When Pt2Mo-type MoNi2 [Immm] is calculated with the RPA on formation and cohesion (on r²SCAN's orbitals), the formation energy by the RPA is -0.03 eV per atom and the cohesive energy by the RPA is 4.98 eV per atom.
When Tc2MoB [Cmcm] is calculated with the RPA on formation and cohesion (on r²SCAN's orbitals), the formation energy by the RPA is -0.30 eV per atom and the cohesive energy by the RPA is 6.75 eV per atom.